Computed values

DFT (r2SCAN) gives the (11-26) facet of Bi3 O3 S1 (R-3) an E_vac − EF of 3.27 eV.